According to PBEsol, the band of the Si-O stretch of OH bonded to Hf and Si (mixed with the torsion of OH bonded to Si; 2 modes per cell) at the reacting site before the step Hf-O-H* + ZnEt2 → Hf-O-ZnEt* + C2H6 (earlier: HfCl4 binds at O-H and loses Cl as HCl, then H2O replaces the grafted group's Cl with OH, releasing HCl (three times)) on (101)-oriented alpha-cristobalite SiO₂ with 4.9 Q3 Si-OH surface sites per nm² (in-plane cell area of 1.6 nm²) (remark: not checked against measurements) has an infrared band strength per cell for out-of-plane polarisation of 45 km/mol.